The neutral point defect V_Cd in AlCdInO4 (No. 160) (28 atoms/cell) was studied in LAK, where its net magnetic moment of the simulation cell (spin only) equals 2 Bohr magnetons and its largest local spin magnetic moment μ_spin equals 0.432 Bohr magnetons.
Within GGA-PBEsol, Na substituting for Mg (site 2 of 2) in Mg3CdF8 (Cmcm) (1 in 6) (remark: doubtful) is found to have a net magnetic moment of the simulation cell (spin only) of 0.124 Bohr magnetons and a largest local spin magnetic moment μ_spin of 0.066 Bohr magnetons.
Within GGA-PBE, the neutral point defect V_Si in α-cristobalite O2Si (24 atoms/cell) is found to have a net magnetic moment of the simulation cell (spin only) of 4 Bohr magnetons.
Bi substituting for Ni in Ni2SiO4 (Fd-3m) (1 in 8) was studied in vdW-DF-C09, where its net magnetic moment of the simulation cell (spin only) equals 13 Bohr magnetons and its largest local spin magnetic moment μ_spin equals 1.555 Bohr magnetons.
Within GGA-PBEsol, the neutral point defect V_Nb in NbO5Ta (No. 6) (28 atoms/cell) (remark: doubtful: the moment doesn't fit the electron count, so bands are partly filled on this k-mesh) is found to have a net magnetic moment of the simulation cell (spin only) of 0.558 Bohr magnetons and a largest local spin magnetic moment μ_spin of 0.289 Bohr magnetons.
The neutral point defect V_Sb in Al2AsSb (No. 156) (36 atoms/cell) was studied in HSE (remark: doubtful), where its net magnetic moment of the simulation cell (spin only) equals 0.244 Bohr magnetons and its largest local spin magnetic moment μ_spin equals 0.015 Bohr magnetons.
The point defect Pb_In in GaInO3 (No. 161) (25% Pb doping) was studied in GGA-PBE (remark: doubtful: the moment doesn't fit the electron count, so bands are partly filled on this k-mesh), where its net magnetic moment of the simulation cell (spin only) equals 0.875 Bohr magnetons and its largest local spin magnetic moment μ_spin equals 0.150 Bohr magnetons.
The neutral point defect V_Ge in GeO4Sn (No. 113) (24 atoms/cell) was studied in GGA-PBE, where its net magnetic moment of the simulation cell (spin only) equals 3.973 Bohr magnetons and its largest local spin magnetic moment μ_spin equals 0.393 Bohr magnetons.